revPBE0 run on KNaRu2O6 [C2/c], Cs substituting for K, 1 in 4 (remark: not the ground state) finished: calculated width of the largest electronic gap close to EF = 3.158 eV, calculated occupied-unoccupied gap = 3.158 eV, total magnetization of the cell = 8 μ_B, largest atomic spin magnetic moment = 0.490 μ_B
r2SCAN0 run on ordered Sn0.4375Ge0.5625 [#1], neutral Sn_Ge defect (site 8 of 9), 32-atom cell finished: calculated width of the largest electronic gap close to EF = 0.308 eV, calculated occupied-unoccupied gap = 0.308 eV